Ru(acac)3 adsorbed on Ru(10-15), acac: acetylacetonate
functional: rev-vdW-DF2
remark: this method missed its lab check on binding energies
ΔG_ads (harmonic approximation, 200 °C, 10 Pa): -3.86 eV
ΔG_ads (harmonic approximation, 300 °C, 10 Pa): -3.48 eV
ΔG_ads (harmonic approximation, 400 °C, 10 Pa): -3.10 eV

Cl-adsorbed TiN(100) (θ = 11.2 Cl/nm², initially adsorbate-free surface), removal of one surface atom as TiCl(g), 0.71 nm² surface cell
functional: RPBE//r2SCAN+rVV10
remark: not checked against measurements; a rebuilt layer, which a real surface needn't reach; an upper bound
lowest removal energy found among the sites, with any ligands supplied by the surface: 5.77 eV

CHCHCCHO* dissociation to CHCHCCO* + H* at the (111) surface of iridium
functional: harmonic transition-state theory on RPBE//rev-vdW-DF2
log10(k_f/s⁻¹) at 200 °C: 9.8
log10(k_f/s⁻¹) at 300 °C: 10.5
log10(k_f/s⁻¹) at 400 °C: 11.1
300 °C reverse rate constant per site at unit coverages, log10(k/s⁻¹): 6.8

m-HfO2 (space group P21/c) with substitutional Al at 12.5% and Ge at 6.25% of cation sites plus charge-compensating vacancies at 3.12% of O sites, no applied stress, one SQS realization with cell contents Hf26Al4Ge2O62
functional: PBEsol
ε_r^S (static, mean): 18.8
smallest principal value of ε_r^S (static): 16.4
middle principal static relative permittivity at fixed strain: 19.4
largest principal static ε_r at constant strain: 20.5

oxygen interstitial (O_i) in amorphous In-Zn oxide with In:Zn = 1:3, at a site where it rests at charge 0 as a peroxide ion, with O bonded to Zn at 1.98 Å, In at 2.18 Å, and O bonded to Zn at 1.94 Å, Zn at 2.08 Å, In at 2.27 Å
functional: r2SCAN
remark: a learned potential made the glass; not checked against measurements, and a related check on crystals missed; the RPA puts such levels lower in energy; one site in one model; includes a lasting rearrangement of the glass
(0/2−) charge transition level below the CBM: 0.51 eV

clean Si(001) 2×1, reaction GeH2(g) → GeH2* (addition to dangling bonds; the Ge atom bridges the two sites) at neighbouring atoms of two dimers in one row (bare Si and bare Si), 2.36 nm² surface cell
functional: r2SCAN+rVV10
remark: one of the step's bonds has already formed
zero-point energy correction to the adsorption energy before reaction: 0.14 eV

amorphous oxide of In and Ga in the atomic ratio 1:5, O atom (bonded to 3 Ga; 3.33 Å from the defect) at an O vacancy holding two H (charge +2; as one H on metal and a hydroxyl; the missing O was bonded to 3 Ga; nearest metals Ga at 2.0 Å, Ga at 2.2 Å, Ga at 2.6 Å, Ga at 3.2 Å and Ga at 3.4 Å)
functional: r2SCAN
remark: such values missed their lab check; a learned potential made the glass
oxygen-17 quadrupolar coupling C_Q: -4.39 MHz
EFG asymmetry parameter η: 0.51

a-InGaZnO (In:Ga:Zn = 2:2:1), Ga atom (bonded to 4 O; 3.74 Å from the defect) at interstitial H (charge -1; as H on metal; nearest metals Zn at 1.6 Å, In at 2.3 Å, In at 2.6 Å, Ga at 3.4 Å and In at 3.6 Å)
functional: r2SCAN
remark: such values missed their lab check; a learned potential made the glass; usually not the lowest form at this charge
⁷¹Ga C_Q: 20.3 MHz
EFG asymmetry parameter η: 0.34

α-quartz SiO2(0001) with 9.7 geminal silanols per nm², band of the O-H stretch of hydrogen-bonded OH bonded to Si (the lower in wavenumber of 2 such; 7 modes per cell), cell area 1.4 nm²
functional: PBEsol
remark: not checked against measurements
IR intensity per cell from the dynamic dipole normal to the surface: 30 km/mol

copper (Cu) (Fm-3m), rhodium replacing copper at the pure edge (1/2)⟨110⟩ dislocation, Burgers vector b = 1/2⟨110⟩, ξ = ⟨112⟩, glide on (111), linear defect density of 1 per 8.7 Å
functional: RPBE on PBEsol geometries
remark: the same calculation in r2SCAN missed its lab check
dislocation binding energy E_b (E_b > 0 means attraction): 0.03 eV

a-Si4O5N2, one Ne atom, at one supercell's bottleneck, ringed by 7 Si, 3 N and 4 O atoms and centred 2.2 Å from the nearest atom of the empty host, with a closest Ne–O contact of 2.40 Å
functional: PBE0-D3(BJ) on r2SCAN+rVV10 geometries
remark: not checked against measurements; a learned potential made the glass
E_a for permeation (highest transition state on the easiest route through the glass vs. the free gas): 0.43 eV
percolation barrier for diffusion through the glass, measured from the deepest site: 0.50 eV

HfO2(-111) (monoclinic, hydroxylated, 2.3 terminal OH nm⁻² + 2.3 bridging OH nm⁻²), C atom (bonded to 2 H, O and C) of intact adsorbed EtOH, 0.76 nm⁻² coverage
functional: PBEsol ΔSCF on r2SCAN+rVV10 geometries
remark: its lab check passed, but had no case like this
E_B(C 1s) (adsorbate-free surface E_vac = 0, calibrated to one experimental line): 291.45 eV

one Pt atom on free-standing monolayer 1H-MoSe2 with one Mo vacancy
functional: RPBE on r2SCAN+rVV10 geometries
remark: not checked against measurements; leaving the opening costs more
energy barrier for passing through the monolayer from the landing site: 0.16 eV

gold (Au) (Fm-3m), C in an interstitial site at the intrinsic (111) stacking fault
functional: RPBE on rescaled r2SCAN geometries (VASP)
remark: not checked against measurements
minimum segregation energy over the fault sites (E_seg < 0 when bound): -0.161 eV

amorphous oxide of In and Ga in the atomic ratio 3:1, O atom (bonded to 2 In and 1 Ga; 2.62 Å from the defect) at interstitial H (charge +1; as a hydroxyl; nearest metals In at 2.5 Å, In at 2.7 Å, In at 2.7 Å, In at 2.9 Å and In at 3.2 Å)
functional: r2SCAN
remark: such values missed their lab check; a learned potential made the glass
oxygen-17 quadrupolar coupling C_Q: -2.26 MHz
EFG asymmetry parameter η: 0.69

tetragonal (P42/nmc) ZrO2 with Y on 6.25% of the cation sites and Ta on 6.25% of the cation sites, stress-free, one quasi-random Zr28Y2Ta2O64 cell
functional: r2SCAN
remark: not checked against measurements
average ion-clamped dielectric constant ε_∞: 5.03